1. K7Ta(SO4)6 in R-3, No. 148: HSE06 hybrid DFT high-frequency relative permittivity 2.27, refr. index 1.51, double refraction 0.011, normal-incidence reflectivity from ε∞ 0.041, electronic polarisability 44.0 Å³ per formula unit
2. YBiS3 in P2_1/m, No. 11: r2SCAN and r2SCAN+rVV10 high-frequency relative permittivity 7.08, vibrational part of the static dielectric constant 10.8, refr. index 2.66, double refraction 0.501, normal-incidence reflectivity from ε∞ 0.206, electronic polarisability 20.6 Å³ per formula unit